First-principles data

Al3CuNi2 [No. 6]; PW91; density of states within about 0.2 eV of the Fermi energy: 0.419 states/eV per atom
NbFePb2O6 [No. 123], +1% equibiaxial strain in (100); WC; density of states within about 0.2 eV of the Fermi energy: 0.234 states/eV per atom; spin polarization P close to the Fermi level: -50.10 %; largest on-site spin moment: 3.622 Bohr magnetons [experiment: unstrained PbFe0.5Nb0.5O3 (alloy, rhombohedral perovskite, R3): ordered moment = 0.8 μB (polycrystal, for Fe, 77 K, neutron diffraction)]
TaSTe [No. 187]; PBE+D3(BJ); density of states within about 0.2 eV of the Fermi energy: 1.108 states/eV per atom
MoHfN2 [No. 187], +1.5% biaxial strain parallel to (11-20), zero out-of-plane strain; optB88-vdW; density of states within about 0.2 eV of the Fermi energy: 0.665 states/eV per atom; E_strain: 10.14 meV/atom; avg. in-plane stress (+ = tension): 9.459 GPa